Simulation summary

crystal  symmetry  theory  median optical transition energy [eV]  ΔE_mix vs. Cmcm BaYAgTe3 and Cmcm BaYAuTe3 [meV per atom]
Ba2Y2AgAuTe6  Amm2  r2SCAN  4.174  -0.222